Computed values

Within HSE03, the (10-11) surface of YTi6Sn4 (R-3m) (14.5 Å film) is found to have a D(E) averaged from about 0.2 eV below to about 0.2 eV above E$_{F}$ of 0.829 states/eV per atom.